Simulation summary

CuScSeTe (space group R-3m, No. 166) | GAM | cell volume per atom 26.2 Å^3/atom
SnCa4P (space group P4/mmm, No. 123) | HSE06 | cell volume per atom 31.1 Å^3/atom
Ga6Zr2Sc (space group P6/mmm, No. 191) | PET-OMat-S (machine-learned potential) (remark: doubtful: it relaxed to a cell whose proportions differ from the given one's by over 8%; without LO-TO splitting) | ω_max(Γ) 274 cm⁻¹
SrClBr (space group R-3m, No. 166) | PBEsol | computed E_gap 4.62 eV
FeLiF4 (space group Cmmm, No. 65), +1.6% uniaxial strain parallel to [100] | MACE-MPA-0 (machine-learned potential) | largest normal-mode wavenumber at the simulation cell's Brillouin-zone center 476.2 cm⁻¹ | energy difference ΔE with respect to the unstrained lattice 1.413 meV per atom | stress along the uniaxial loading direction (positive for tension) 2.280 GPa
Au2WNb2 (space group I4/mmm, No. 139) | r2SCAN-L | density of electronic states g(E) within roughly 0.2 eV on either side of the Fermi level 0.569 states/eV per atom
Ag5Al3 (space group Cmmm) | rVV10 | density of electronic states g(E) within roughly 0.2 eV on either side of the Fermi level 0.229 states/eV per atom
Ga2V2Y (space group I4/mmm, No. 139), at 5 gigapascals | HISS | density of electronic states g(E) within roughly 0.2 eV on either side of the Fermi level 0.684 states/eV per atom